(1 0 0)-oriented Ir$_{2}$USi$_{2}$ surface [P4/nmm], 4.1 Å film by TASK (remark: not the ground state; doubtful) => vacuum work function 3.29 eV
Al$_{5}$Ni$_{2}$, (001)-oriented slab, about 10 Å thick by DFT-HSE06 => vacuum work function 4.46 eV
Ta3TiC4 [R-3m], (11-20) surface, 7.8 Å film by optPBE-vdW => vacuum work function 4.15 eV
NaZr2AsTe2 [R-3m], (11-20) surface, 7.9 Å film by DFT-r2SCAN => vacuum work function 4.15 eV
AlGeTe3 [Cmc21], sheet, 1 layer by rev-vdW-DF2 => vacuum work function 5.26 eV
(1 0 0)-oriented LaO$_{2}$ surface [P$\bar{1}$], 8.8 Å film by DFT-PBEsol => vacuum work function 4.82 eV
(0 0 1)-oriented Al$_{2}$AuMg$_{8}$ surface [Immm], 14.3 Å film by DFT-r2SCAN => vacuum work function 4.05 eV
(1 0 0)-oriented MgCaP surface [I4/mmm], 6.1 Å film by DFT-r2SCAN => vacuum work function 3.37 eV
(0 1 0)-oriented Mo$_{4}$W$_{2}$Ta surface [Cm], 7.9 Å film by DFT-r2SCAN => vacuum work function 4.13 eV
(0 0 1)-oriented PtLu$_{2}$ surface [Pnma], 12.7 Å film by DFT-PBEsol => vacuum work function 3.05 eV
(0001)-oriented Rh$_{3}$Ru surface [P6$_{3}$/mmc], 6.5 Å film by r2SCAN+SOC => vacuum work function 5.23 eV
(0 1 0)-oriented Ga$_{3}$Ni$_{2}$Ca$_{3}$ surface [C2/m], 8.2 Å film by DFT-r2SCAN => vacuum work function 2.61 eV
(0 0 1)-oriented AlNi$_{4}$ surface [I4/m], 5.3 Å film by DFT-r2SCAN => vacuum work function 4.86 eV
(1 0 0)-oriented Ga$_{2}$Ag$_{3}$Sr surface [C2/m], 14.8 Å film by DFT-PBEsol => vacuum work function 3.39 eV
(0001)-oriented SnAu$_{2}$Sb$_{2}$ surface [R$\bar{3}$m], 8.0 Å film by DFT-HSE06 => vacuum work function 4.40 eV
Zr4Co [Ibam], (010) surface, 12.6 Å film by DFT (LDA) => vacuum work function 2.84 eV
Sn$_{4}$Ir$_{3}$, (10$\bar{1}$1)-oriented slab, about 7 Å thick, with Ge for the outermost Sn by DFT-HSE06 => vacuum work function 4.70 eV
ZrSeTe, freestanding sheet by DFT (LDA) => vacuum work function 5.18 eV
(1 1 0)-oriented Zn$_{2}$NiFe surface [P4/mmm], 5.5 Å film by DFT-PBEsol => vacuum work function 4.54 eV
(1 0 0)-oriented SnLaSe surface [I4/mmm], 8.4 Å film by DFT-r2SCAN => vacuum work function 4.42 eV
Zn$_{2}$Y$_{2}$Ca, (100)-oriented slab, about 12 Å thick (on the ordered crystal's own axes), with Sc for the outermost Y by DFT-HSE06 => vacuum work function 3.43 eV
(1 1 0)-oriented Pt$_{4}$W surface [I4/m], 13.2 Å film by MGGAC => vacuum work function 4.93 eV
HfRhPdSn [F-43m], (110) surface, 9.2 Å film by r2SCAN+SOC => vacuum work function 4.22 eV
Ta3CSe3, sheet by BEEF-vdW => vacuum work function 4.91 eV
Ni$_{4}$Pt$_{5}$, (001)-oriented slab, about 8 Å thick ({210} on the underlying cubic axes), with Cu for the outermost Ni by DFT (LDA) => vacuum work function 5.06 eV
(1 0 0)-oriented Ga$_{2}$MoTi$_{3}$ surface [Cmmm], 8.5 Å film by DFT-PBEsol => vacuum work function 4.53 eV
CuAg$_{8}$, (100)-oriented slab, about 9 Å thick ({731} on the underlying cubic axes) by DFT-HSE06 => vacuum work function 4.05 eV
(1 1 0)-oriented Bi$_{2}$In$_{3}$Sr$_{2}$ surface [C2/m], 4.7 Å film by N12 => vacuum work function 2.80 eV
Y6N5F [C2/m], (010) surface, 15.5 Å film by AM05 => vacuum work function 2.12 eV
(1 1 0)-oriented InPd$_{2}$Hf surface [P4/mmm], 4.7 Å film by DFT-PBEsol => vacuum work function 4.26 eV
(1 0 0)-oriented Sn$_{2}$AgMgSr surface [I$\bar{4}$m2], 6.9 Å film by DFT-PBEsol => vacuum work function 3.72 eV
(1 1 0)-oriented Bi$_{2}$Sn$_{2}$Au$_{3}$ surface [C2/m], 4.0 Å film by DFT-r2SCAN => vacuum work function 4.24 eV